potassium iodate (space group P1) by r2SCAN meta-GGA -> hole self-trapping energy 0.33 eV, depth of the self-trapped hole's level 1.87 eV
barium hydroxybromide (space group Pnma) by r2SCAN meta-GGA -> hole self-trapping energy 0.93 eV, depth of the self-trapped hole's level 2.81 eV
F8 Pb1 Sn1 (space group Cmmm) by r2SCAN+rVV10 -> hole self-trapping energy 1.45 eV, depth of the self-trapped hole's level 3.23 eV
calcite-type scandium borate by r2SCAN meta-GGA -> hole self-trapping energy 0.74 eV, depth of the self-trapped hole's level 2.01 eV
Al2 As2 O7 Rb2 (space group R-3m) by r2SCAN meta-GGA -> hole self-trapping energy 0.92 eV, depth of the self-trapped hole's level 2.10 eV
H1 In1 O5 Se1 (space group P-1) by r2SCAN meta-GGA -> hole self-trapping energy 1.09 eV, depth of the self-trapped hole's level 2.47 eV
RbTaO3 (space group Pm-3m) by r2SCAN meta-GGA -> hole self-trapping energy 0.40 eV, depth of the self-trapped hole's level 1.42 eV
Cs1 F7 Pb1 Te1 (space group Pmn2<sub>1</sub>) by r2SCAN meta-GGA -> hole self-trapping energy 1.30 eV, depth of the self-trapped hole's level 2.99 eV, hole hopping barrier 0.27 eV
As2 O6 Pb1 (space group P-31m) by r2SCAN meta-GGA (remark: no self-trapped carrier was found) -> hole self-trapping energy 0.00 eV
AlHF2 (space group C2/c) by r2SCAN+rVV10 -> hole self-trapping energy 1.82 eV, depth of the self-trapped hole's level 4.51 eV
perovskite potassium magnesium trifluoride by r2SCAN meta-GGA -> hole self-trapping energy 1.33 eV, depth of the self-trapped hole's level 4.05 eV
Be1 Cs3 F5 (space group I4/mcm) by r2SCAN meta-GGA -> hole self-trapping energy 0.89 eV, depth of the self-trapped hole's level 2.00 eV
Ca1 Cl4 Ge1 (space group C2/m) by r2SCAN+rVV10 -> hole self-trapping energy 1.07 eV, depth of the self-trapped hole's level 2.52 eV
Ac1 O3 Sc1 (space group Pnma) by r2SCAN meta-GGA -> hole self-trapping energy 0.26 eV, depth of the self-trapped hole's level 1.28 eV
potassium trichloride (space group Pnma) by r2SCAN+rVV10 -> hole self-trapping energy 0.62 eV, depth of the self-trapped hole's level 1.94 eV
diarsenic trioxide (space group I-43d) by r2SCAN meta-GGA -> hole self-trapping energy 0.65 eV, depth of the self-trapped hole's level 1.75 eV
potassium formate (space group Cmcm) by r2SCAN meta-GGA -> hole self-trapping energy 1.03 eV, depth of the self-trapped hole's level 2.62 eV
Be1 Cl6 Cu1 Ga1 (space group Cc) by r2SCAN meta-GGA -> hole self-trapping energy 0.46 eV, depth of the self-trapped hole's level 0.95 eV
Ca3 O4 Sr1 (space group Pm-3m) by r2SCAN meta-GGA -> hole self-trapping energy 0.41 eV, depth of the self-trapped hole's level 1.14 eV
scandium oxyhydroxide (space group Pnma) by r2SCAN+rVV10 -> hole self-trapping energy 0.42 eV, depth of the self-trapped hole's level 2.10 eV
calcium hexafluoroplatinate (space group R-3) by r2SCAN meta-GGA -> hole self-trapping energy 1.02 eV, depth of the self-trapped hole's level 2.58 eV
potassium pertechnetate (space group Pnma) by r2SCAN meta-GGA -> hole self-trapping energy 0.78 eV, depth of the self-trapped hole's level 2.22 eV
Br1 Cl3 Li4 (space group Pm-3m) by r2SCAN meta-GGA -> hole self-trapping energy 0.94 eV, depth of the self-trapped hole's level 2.74 eV
Cs2 F2 H1 I1 (space group P4/mbm) by r2SCAN+rVV10 -> hole self-trapping energy 0.70 eV, depth of the self-trapped hole's level 2.17 eV, hole hopping barrier 0.23 eV